DFT results

formula  space group  case  method  calculated VBM–CBM gap [eV]
LiNaTa$_2$O$_6$  R3  -  HSE03  4.50
CdHgTe$_2$  Pmc2$_1$  +1.2% uniaxial deformation along [100]  PBEsol+D3(BJ)  0.00
Sr$_2$TiSnO$_6$  I4/m  -4.5% (100) biaxial strain  WC  3.41
CdH$_2$O$_2$  -  isolated sheet  LDA+U  2.18